compound & space group & theory & remark & structural energy difference relative to the P3221 form [meV per atom] \\
\hline
hexagonal germanium dioxide & - & DFT (PBE) & - & 0.00 \\
low cristobalite (silica) & - & PET-OMat-S (machine-learned potential) & - & -5.25 \\
trigonal Se (selenium) & P3$_{1}$21 & DFT-LDA & doubtful: it includes the strain energy of another functional's geometry & -0.06 \\